DFT results

We ran r2SCAN+rVV10 on a single Ir adatom at an Mn-substituted A-type step of Ir(111), with every second edge atom replaced by Mn (remark: this method missed its lab check on metal adatoms; the adatom is metastable, as it's lower once it enters or rearranges the surface; the added element's arrangement is assumed) and found that its adsorption energy of the adatom attached to the step from the lower terrace, free-atom reference (negative = bound) is -7.019 eV.

When a single Co adatom at a square-microfacet (A-type) step on the Cu(111) surface is calculated with RPBE (remark: the same calculation in r2SCAN+rVV10 missed its lab check on metal adatoms), the adsorption energy of the adatom attached to the step from the lower terrace, free-atom reference (negative = bound) is -3.031 eV.

We ran r2SCAN+rVV10 on one adsorbed Pt atom at a B-type step (triangular, {111}-like step face) on Pt(111) (remark: this method missed its lab check on metal adatoms; the slab's magnetism may be an artefact) and found that its adsorption energy of the adatom attached to the step from the lower terrace, free-atom reference (negative = bound) is -5.567 eV.

When a single Ru adatom at a square-microfacet (A-type) step on the Co(0001) surface is calculated with r2SCAN+rVV10 (remark: this method missed its lab check on metal adatoms), the adsorption energy of the adatom attached to the step from the lower terrace, free-atom reference (negative = bound) is -5.724 eV.

When a single Cu adatom at an A step (with a square microfacet) of Ru(0001) is calculated with r2SCAN+rVV10 (remark: this method missed its lab check on metal adatoms; the slab's magnetism may be an artefact), the adsorption energy of the adatom attached to the step from the lower terrace, free-atom reference (negative = bound) is -4.418 eV.

When Rh/Rh(111), single adatom at an A-type step is calculated with RPBE (remark: the same calculation in r2SCAN+rVV10 missed its lab check on metal adatoms), the adsorption energy of the adatom attached to the step from the lower terrace, free-atom reference (negative = bound) is -4.701 eV.